La₂Os₄Ga₃CuC₂ (I4mm) by r2SCAN+SOC (remark: doubtful: it includes the strain energy of another functional's geometry) => energy of mixing from LaOs2Ga2C and LaOs2Cu2C in the P4/mmm structure -55.74 meV/atom
La₂Os₄GaCu₃C₂ (I4mm) by hybrid DFT (HSE06) (remark: doubtful: the cell and its end members may not have kept one structure) => energy of mixing from LaOs2Ga2C and LaOs2Cu2C in the P4/mmm structure -40.61 meV/atom